Simulation summary

PBEsol run on monoclinic ordered Mg0.75Zn0.25O (space group C2/m), P = 4.5 GPa finished: volume per atom = 9.2 Å³ per atom
r²SCAN run on triclinic MoLuO4Cl (space group P-1), (001) in-plane biaxial strain of +2%, no out-of-plane cell relaxation (remark: without LO-TO splitting) finished: maximum zone-center phonon frequency (no LO-TO splitting) = 946 cm-1
PET-OMAD-S (machine-learned potential) run on WPt2 (space group Immm), -2.25% uniaxial strain along [100] finished: strain energy Es = 9.262 meV atom⁻¹, σ_uniaxial (tensile > 0) = -9.335 GPa
r2SCAN+D4 run on rhombohedral Hg6CdTe7 (space group R3m) (remark: doubtful: it includes the strain energy of another functional's geometry) finished: ΔHf = -0.23 eV atom⁻¹